* SrHgSiS<sub>4</sub> (Ama2, orthorhombic): r2SCAN+rVV10 minimum Si–S interatomic distance 2.11 Å, minimum Hg–S interatomic distance 2.43 Å, minimum Sr–S interatomic distance 3.03 Å
* Y<sub>6</sub>CN<sub>2</sub>S<sub>2</sub> (C2/m, monoclinic): r²SCAN minimum Y–C interatomic distance 2.40 Å, minimum Y–N interatomic distance 2.43 Å, minimum Y–S interatomic distance 2.66 Å
* YAg2O4 (C2/c): r²SCAN minimum Ag–O interatomic distance 2.00 Å, minimum Y–O interatomic distance 2.37 Å
* ZrNi2Ge3 (I4/mmm): r²SCAN minimum Ni–Ge interatomic distance 2.27 Å, minimum Zr–Ge interatomic distance 2.95 Å
* Ba<sub>3</sub>YbRu<sub>2</sub>O<sub>9</sub> (P6<sub>3</sub>/mmc, hexagonal): r²SCAN minimum Ru–O interatomic distance 1.93 Å, minimum Yb–O interatomic distance 2.18 Å, minimum Ba–O interatomic distance 2.86 Å
* K3Dy2ErO6 (C2/m): r²SCAN minimum Er–O interatomic distance 2.28 Å, minimum Dy–O interatomic distance 2.30 Å, minimum K–O interatomic distance 2.77 Å
* Rb<sub>3</sub>HgNp<sub>2</sub>O<sub>9</sub> (P-3m1, trigonal): r²SCAN minimum Np–O interatomic distance 1.97 Å, minimum Hg–O interatomic distance 2.37 Å, minimum Rb–O interatomic distance 3.02 Å
* C<sub>15</sub>H<sub>16</sub>N<sub>2</sub>O<sub>3</sub> (P-1, triclinic): r2SCAN+rVV10 minimum H–N interatomic distance 1.02 Å, minimum C–H interatomic distance 1.08 Å, minimum C–O interatomic distance 1.26 Å, minimum C–N interatomic distance 1.32 Å, closest C–C contact distance 1.39 Å
* LiBiHgF<sub>6</sub> (P-31c, trigonal): r²SCAN minimum Li–F interatomic distance 2.05 Å, minimum Bi–F interatomic distance 2.28 Å, minimum Hg–F interatomic distance 2.30 Å
* SrRh<sub>3</sub>B<sub>2</sub> (P6/mmm, hexagonal): r²SCAN minimum Rh–B interatomic distance 2.19 Å, closest Sr–Sr contact distance 2.93 Å
* Hf2GaAl (Amm2): r²SCAN minimum Ga–Al interatomic distance 2.58 Å, minimum Hf–Ga interatomic distance 2.82 Å, minimum Hf–Al interatomic distance 2.83 Å
* LuPt<sub>2</sub>Si (Pnma, orthorhombic): r²SCAN minimum Pt–Si interatomic distance 2.46 Å, minimum Lu–Si interatomic distance 2.90 Å
* TaMnIrPt (Pmmm): r²SCAN minimum Mn–Pt interatomic distance 2.72 Å, minimum Ta–Ir interatomic distance 2.72 Å
* CuAuGa<sub>4</sub> (P4/mmm, tetragonal): r²SCAN minimum Cu–Ga interatomic distance 2.49 Å, minimum Au–Ga interatomic distance 2.64 Å
* Ru<sub>3</sub>Al<sub>2</sub>Si<sub>3</sub> (P-1, triclinic): r²SCAN minimum Ru–Si interatomic distance 2.33 Å, minimum Ru–Al interatomic distance 2.49 Å
* Sc2Fe9Al8 (R-3m): r²SCAN closest Fe–Fe contact distance 2.45 Å, minimum Fe–Al interatomic distance 2.50 Å, minimum Sc–Al interatomic distance 2.95 Å